DFT results

According to GGA-PBEsol, ordered Ge₁.₅Si₁.₅N₄ [Pm] (at p = 6 GPa) has a theoretical band-gap energy of 3.51 eV.
At the SevenNet-0 (machine-learned potential) level, YLuSc₂O₆ [P6̄m2] shows a bulk modulus B of 155 GPa.
According to SevenNet-l3i5 (machine-learned potential), TaWSi₄ [C2/m] (uniaxial strain ε = -1.5% along [100]) has an elastic strain energy of 2.993 meV atom⁻¹ and a uniaxial tensile stress (negative in compression) of -4.565 GPa.
According to MACE-MPA-0 (machine-learned potential), MnFe₂Pt₄Ni₅ [Pmm2] has a formation energy per atom of -0.21 eV/atom.